First-principles data

r2SCAN meta-GGA run on amorphous InZnO_x (In/Zn = 1/1), Zn atom (neighbours O at 1.89, 2.00, 2.00 and 2.03 Å; nearest metal In at 3.01 Å; 2.49 Å from the defect) at interstitial H (charge +1; as a hydroxyl; nearest metals Zn at 2.5 Å, Zn at 2.5 Å, In at 2.7 Å, In at 3.0 Å and In at 3.0 Å) (remark: such values missed their lab check; a learned potential made the glass) finished: ⁶⁷Zn quadrupolar coupling constant C_Q = -21.4 MHz, electric field gradient asymmetry parameter = 0.33
HSE06 on r2SCAN geometries run on amorphous GaZnO_x (Ga/Zn = 1/5), Zn atom (bonded to 4 O; 2.14 Å from the defect) at an O vacancy (charge +2; the missing O was bonded to 1 Ga and 2 Zn; nearest metals Ga at 1.8 Å, Zn at 2.1 Å, Zn at 2.5 Å, Zn at 3.2 Å and Zn at 3.6 Å) (remark: such values missed their lab check; a learned potential made the glass) finished: ⁶⁷Zn quadrupolar coupling constant C_Q = 39.4 MHz
HSE06 on r2SCAN geometries run on amorphous InZnO_x (In/Zn = 1/5), Zn atom (bonded to 4 O; 2.73 Å from the defect) at interstitial H (charge -1; as a hydroxyl; nearest metals Zn at 2.4 Å, Zn at 2.4 Å, Zn at 2.4 Å, Zn at 2.6 Å and Zn at 2.7 Å) (remark: such values missed their lab check; a learned potential made the glass; metals trap two of the electrons, and in HSE06 such forms are almost never as stable as charge +1; includes a lasting rearrangement of the glass) finished: ⁶⁷Zn quadrupolar coupling constant C_Q = -12.3 MHz
r2SCAN meta-GGA run on non-crystalline In–Ga–Zn oxide with [In]:[Ga]:[Zn] = 1:3:6, Zn atom (bonded to 4 O; 3.42 Å from the defect) at an O vacancy holding one H (charge -1; as H on metal; the missing O was bonded to 1 Ga and 3 Zn; nearest metals Zn at 1.7 Å, Ga at 1.8 Å, Zn at 2.1 Å, Zn at 2.1 Å and Ga at 3.4 Å) (remark: such values missed their lab check; a learned potential made the glass; it may ionize in a larger cell; metals trap two of the electrons, and in HSE06 such forms are almost never as stable as charge +1) finished: ⁶⁷Zn quadrupolar coupling constant C_Q = -32.6 MHz, electric field gradient asymmetry parameter = 0.56
LAK on r2SCAN geometries run on amorphous In-Ga-Zn oxide (In:Ga:Zn = 5:1:3), Zn atom (bonded to 3 O and 1 H; to 4 O without the defect; 1.74 Å from the defect) at an O vacancy holding one H (charge +1; as H on metal; the missing O was bonded to 1 In, 1 Ga and 1 Zn; nearest metals Ga at 1.7 Å, Zn at 1.8 Å, In at 2.3 Å, Zn at 3.4 Å and In at 3.5 Å) (remark: such values missed their lab check; a learned potential made the glass; the sign means little, as η is near 1) finished: ⁶⁷Zn quadrupolar coupling constant C_Q = -20.5 MHz
LAK on r2SCAN geometries run on non-crystalline In–Ga–Zn oxide with [In]:[Ga]:[Zn] = 1:2:1, Zn atom (bonded to 4 O; 2.74 Å from the defect) at an O vacancy (charge +2; the missing O was bonded to 1 In and 2 Ga; nearest metals In at 2.4 Å, Ga at 2.4 Å, Zn at 2.7 Å, Zn at 2.8 Å and Zn at 3.0 Å) (remark: such values missed their lab check; a learned potential made the glass) finished: ⁶⁷Zn quadrupolar coupling constant C_Q = 14.0 MHz
LAK on r2SCAN geometries run on non-crystalline In–Ga–Zn oxide with [In]:[Ga]:[Zn] = 5:1:6, Zn atom (bonded to 4 O; 2.88 Å from the defect) at an O vacancy (charge +2; the missing O was bonded to 2 In and 2 Zn; nearest metals In at 2.2 Å, Zn at 2.5 Å, Zn at 2.5 Å, Zn at 2.9 Å and Zn at 3.2 Å) (remark: such values missed their lab check; a learned potential made the glass; includes a lasting rearrangement of the glass) finished: ⁶⁷Zn quadrupolar coupling constant C_Q = -13.9 MHz
r2SCAN meta-GGA run on amorphous InZnO_x (In/Zn = 1/2), Zn atom (bonded to 4 O; 3.53 Å from the defect) at interstitial H (charge -1; as a hydroxyl; nearest metals Zn at 2.4 Å, Zn at 2.5 Å, Zn at 2.5 Å, Zn at 2.5 Å and In at 3.1 Å) (remark: such values missed their lab check; a learned potential made the glass; it may ionize in a larger cell; metals trap two of the electrons, and in HSE06 such forms are almost never as stable as charge +1; includes a lasting rearrangement of the glass) finished: ⁶⁷Zn quadrupolar coupling constant C_Q = 24.6 MHz, electric field gradient asymmetry parameter = 0.61
r2SCAN with semicore states run on amorphous InZnO_x (In/Zn = 1/3), Zn atom (bonded to 4 O at 1.89 to 2.08 Å) (the higher in coupling of 2 such), defect-free, quenched sample 6 (remark: such values missed their lab check; a learned potential made the glass; the sign means little, as η is near 1) finished: ⁶⁷Zn quadrupolar coupling constant C_Q = -18.8 MHz
HSE06 on r2SCAN geometries run on amorphous GaZnO_x (Ga/Zn = 1/2), Zn atom (bonded to 5 O; 3.91 Å from the defect) at an O vacancy holding one H (charge -1; as H on metal; the missing O was bonded to 1 Ga and 3 Zn; nearest metals Ga at 1.7 Å, Zn at 1.9 Å, Zn at 2.1 Å, Zn at 2.3 Å and Ga at 3.5 Å) (remark: such values missed their lab check; a learned potential made the glass; metals trap two of the electrons, and in HSE06 such forms are almost never as stable as charge +1) finished: ⁶⁷Zn quadrupolar coupling constant C_Q = 22.7 MHz
LAK on r2SCAN geometries run on amorphous GaZnO_x (Ga/Zn = 1/1), Zn atom (bonded to 4 O at 1.90 to 2.29 Å), defect-free, quenched sample 3 (remark: such values missed their lab check; a learned potential made the glass) finished: ⁶⁷Zn quadrupolar coupling constant C_Q = 35.0 MHz
HSE06 on r2SCAN geometries run on amorphous In-Ga-Zn oxide (In:Ga:Zn = 2:1:3), Zn atom (bonded to 3 O and 1 H; to 4 O without the defect; 1.68 Å from the defect) at an O vacancy holding two H (charge 0; as two H on metals; the missing O was bonded to 1 Ga and 3 Zn; nearest metals Zn at 1.9 Å, Zn at 2.0 Å, Zn at 2.5 Å, Ga at 3.2 Å and Zn at 3.3 Å) (remark: such values missed their lab check; a learned potential made the glass) finished: ⁶⁷Zn quadrupolar coupling constant C_Q = 12.1 MHz
LAK on r2SCAN geometries run on amorphous GaZnO_x (Ga/Zn = 2/1), Zn atom (bonded to 4 O; 2.33 Å from the defect) at interstitial H (charge -1; as a hydroxyl; nearest metals Zn at 2.3 Å, Ga at 2.4 Å, Ga at 2.5 Å, Zn at 2.6 Å and Ga at 3.3 Å) (remark: such values missed their lab check; a learned potential made the glass; it may ionize in a larger cell; metals trap two of the electrons) finished: ⁶⁷Zn quadrupolar coupling constant C_Q = 33.2 MHz
r2SCAN meta-GGA run on non-crystalline In–Ga–Zn oxide with [In]:[Ga]:[Zn] = 1:1:4, Zn atom (bonded to 4 O; 3.07 Å from the defect) at interstitial H (charge -1; as H on metal; nearest metals Zn at 1.6 Å, Ga at 2.2 Å, Ga at 2.6 Å, Ga at 3.0 Å and Zn at 3.1 Å) (remark: such values missed their lab check; a learned potential made the glass; usually not the lowest form at this charge; includes a lasting rearrangement of the glass) finished: ⁶⁷Zn quadrupolar coupling constant C_Q = 19.5 MHz, electric field gradient asymmetry parameter = 0.47
r2SCAN meta-GGA run on amorphous In-Ga-Zn oxide (In:Ga:Zn = 2:1:2), Zn atom (bonded to 4 O; 3.48 Å from the defect) at an O vacancy (charge +2; the missing O was bonded to 3 In; nearest metals In at 2.3 Å, In at 2.4 Å, In at 2.5 Å, Zn at 3.2 Å and In at 3.4 Å) (remark: such values missed their lab check; a learned potential made the glass; includes a lasting rearrangement of the glass) finished: ⁶⁷Zn quadrupolar coupling constant C_Q = -18.7 MHz, electric field gradient asymmetry parameter = 0.36